Calculated properties

crystal  symmetry  system  functional  hole mass (harmonic mean over directions) [m_e]
InBN2  P3m1, no. 156  using the GaBN2 cell parameters  rMS-RPBEl  0.614